[GGA-PBEsol] rhombohedral ScAl3O6 (R3, #146): atomic volume = 9 Å³/atom